First-principles data

BiSF (space group P6₃mc), neutral sulfur interstitial (Sᵢ), 24-atom supercell, referenced to the pure elements by SevenNet-0 (machine-learned potential) (remark: doubtful: the cells may differ in a second way, such as a distortion that only some of them made, so their differences needn't come from the stated change) => E_f 0.88 eV
CdZn₂STe₂ (space group Imm2) by PBEsol => lowest optical phonon frequency at Γ (imaginary shown as negative) 42.48 cm⁻¹
Li2CaBr4 (space group C2/m) by PBEsol => lowest optical phonon frequency at Γ (imaginary shown as negative) 41.37 cm⁻¹
tantalum manganese silicide (TaMn₂Si) (space group Fm3̄m), (110) surface plane, 6.2-Å-thick slab by HSE06 => theoretical bandgap 0.00 eV